| Compound | Symmetry | System | Method | Remark | Result |
|---|---|---|---|---|---|
| gaseous AlH2(OH) | - | name: dihydrido(hydroxo)aluminium | binary-encounter-Bethe (BEB) theory on Hartree-Fock orbitals with an ωB97M-V threshold | not checked against measurements | electron-impact ionization rate coefficient (Maxwellian electrons, kT = 2 eV) 1e-16 m³/s; electron-impact ionization rate coefficient (Maxwellian electrons, kT = 3 eV) 9.7e-16 m³/s; electron-impact ionization rate coefficient (Maxwellian electrons, kT = 5 eV) 7e-15 m³/s; electron-impact ionization rate coefficient (Maxwellian electrons, kT = 10 eV) 3.8e-14 m³/s |
| Ir2P | No. 225 | r2SCAN lattice parameters and atomic positions | HSE06 + Boltzmann transport with a constant mean free path | the same calculation in r2SCAN missed its lab check; the lattice has imaginary phonons at 295 K in one or more functionals | apparent carrier density from the size of the mean Hall coefficient at 295 K 2.74 ×10²² cm⁻³; Hall mobility at 295 K per nm of mean free path 2.45 cm²/(V s) |
| the aqueous cleavage of the Si-N bond of SiH(OH)2-NHSiH3 (a cluster model of silicon nitride) by F⁻ | - | 3 further explicit waters, etchant at 1 mol/L, associative path | LC-ωPBE-D3(BJ)/SMD//B3LYP-D4 | this method missed its lab check; the change with temperature is unreliable; ωB97M-V's Si-N barriers are far below those from measured etch rates | log10 of the Eyring rate per bond in s⁻¹ (80 °C, 1 mol/L of etchant) 1.0 |
| Ga-substituted 4H-SiC (P63mc, 2.08% of Si atoms replaced, dopant density 1.0×10²¹ cm⁻³) | - | uncharged dopants in a regular array, each on a hexagonal site next to 4 carbon atoms, r2SCAN lattice as before doping, 3m symmetry at the dopant, SOC ignored | HSE06 on r2SCAN geometries | not checked against measurements; another form is close in energy, and other methods may prefer it | shift on doping of the lowest level into which the conduction band edge splits 0.060 eV; spectral weight of the lowest level into which the conduction band edge splits 88 %; shift on doping of the second-lowest level into which the conduction band edge splits 0.238 eV; spectral weight of the second-lowest level into which the conduction band edge splits 11 % |
| splitting of surface-bound Al(C2H5)(acac) into Al(C2H5) and acac adsorbates on the IrAl(110) surface terminated by aluminum and iridium | - | acac: acetylacetonate | optB88-vdW//rev-vdW-DF2 | this method puts whole depositions too far uphill | reaction energy (each species adsorbed separately) 0.97 eV |
| rutile TiO2 with 1 Ge for Ti in 8 formula units | - | (001) film at +2% biaxial strain, space group C2/m, the ideal rutile cell's axes a ≤ b, single domain at 0 K and fixed strain | LDA | the same calculation in r2SCAN+rVV10 missed its lab check; functionals disagree on whether it's polar; undoped rutile TiO2 comes out much too soft | mean static permittivity 220; static permittivity normal to the film 205; static permittivity along a 228; static permittivity along b 228; static permittivity along c 205 |
| Zn in place of one Co atom 2.1 Å below the Al/Co-terminated CoAl(110) surface | - | - | rev-vdW-DF2 | this method missed its lab check on pure metals | substitution energy (Zn taken from solid Zn, Co returned to ferromagnetic solid Co) 1.04 eV; segregation energy (from the like site 4.1 Å deep, negative if this site is favored) -0.66 eV |
| SiO2 (amorphous, dried, strained and exposed Si, free OH: 1.4/nm²) | - | F atom (bonded to Si of the surface; F-surface Si 1.57 Å) of reacted NF3 (split into FNO (with O from the slab, with no bond to the surface) and 2 × F (on Si)), θ = 0.69 nm⁻² | r2SCAN ΔSCF on r2SCAN+rVV10 geometries | not checked against measurements; one small patch, and a learned potential made the glass; the surface is metastable, as it has a lower form; other products may be lower | core-level F 1s binding-energy shift (relative to F bonded to N in gaseous NF3) -2.40 eV; initial-state part of the F 1s shift (relative to F bonded to N in gaseous NF3) -2.12 eV; final-state (screening) part of the F 1s shift (relative to F bonded to N in gaseous NF3) -0.28 eV |
| Al on Hf's site in a stack of monoclinic HfO2(010) between Mo(110) electrodes with 5.6 more O per nm² | - | 5.4 Å from the electrode's outer plane at interface 1, in the monoclinic HfO2, at a site bonded to 7 O, 9.4×10¹³ per cm² | r2SCAN | one site in one model | charge state at the electrode's Fermi level -1 e; number of Bader electrons that the electrode gains from the defect -0.36; Bader charge of the Al atom 2.60 e; length of the Al atom's shortest bond, to O 1.84 Å |
| amorphous phase of Ir65N35 | - | melt-quenched, frozen ions | r2SCAN + Kubo-Greenwood on PBEsol geometries | this method missed its lab check on glasses; some light atoms bonded to each other; partly a metal with trapped N2 molecules; its elements have begun to separate, so it may depend on the cell's size; not fully relaxed; a learned potential made the glass | residual resistivity 164 μΩ cm |
| interstitial N in a stack of amorphous Al2O3 between TaN(001) electrodes with 4.8 extra O per nm² | - | in the terminating plane of the electrode at interface 1, density 8.0×10¹³ cm⁻² | LAK | one site in one model | Bader charge of the N atom -1.53 e |
| amorphous In-Zn-O with In:Zn = 1:5 | - | In atom (bonded to 5 O; 3.56 Å from the defect) at interstitial H (charge -1; as H on metal; nearest metals Zn at 1.6 Å, Zn at 1.7 Å, Zn at 2.7 Å, Zn at 2.7 Å and Zn at 2.8 Å) | LAK on r2SCAN geometries | such values missed their lab check, which had only other elements; a learned potential made the glass; usually not the lowest form at this charge | quadrupole coupling C_Q of ¹¹⁵In 125 MHz |
| [SnF4(H2O)2] species in an aqueous medium | - | singlet with an octahedral ligand arrangement | ωB97M-V/SMD//B3LYP-D4 with 12 explicit outer waters | - | total intrinsic atomic orbital charge on the outer waters 0.29 e |
| acetic acid adsorbed on bare bixbyite In2O3(111) | - | coverage 0.56 per nm², reacted: split into C2H3O2 (on In) and H (on O), 1 O-H bond opened | r2SCAN+rVV10 | other products may be lower | reactive adsorption energy from the gas (negative if exothermic) -2.74 eV |
| Al2O3 on In0.5Ga0.5As(001) (cation-term.) | - | O atom (bonded to 3 Al at 1.73 to 1.82 Å; 4.6 Å from the defect's centre; 4.2 Å into the amorphous Al2O3 from the interface) at an O vacancy (charge 0; 3.3 Å into the amorphous Al2O3 from the interface) in a stack | r2SCAN ΔSCF on HSE06 geometries | atoms' shifts narrowly missed their lab check; one small model of the interface; the alloy is an ordered stand-in | core-level O 1s binding-energy shift (relative to the same atom without the defect) -0.07 eV |
| VN | No. 187 | neutral vanadium vacancy, μ_V taken from the elemental phase | PBEsol on rescaled r2SCAN geometries | not checked against measurements | defect formation energy 4.78 eV |